Simulation summary

* the reaction SiH2Cl2* → SiHCl2* + H* on Co/Si-terminated CoSi(100) precovered with 1.9 (Cp) per nm², 1.56 nm² cell: rev-vdW-DF2 stretched Si-H bond length in the TS geometry (bond breaking) 2.58 Å, ν‡ (magnitude of the imaginary frequency, fixed slab) 458 cm⁻¹, net Bader charge of the adsorbate at the transition state -0.46 e, ZPE correction to Ea,fwd -0.07 eV
* SiH2(NHtBu)2 adsorbed on bare GaAs(110), adsorbed as the whole molecule, 0.55 per square nanometre: HSE06-D3//r2SCAN+rVV10 (remark: the same calculation in r2SCAN+rVV10 missed its lab check) energy of adsorption, negative when adsorption is favorable -1.47 eV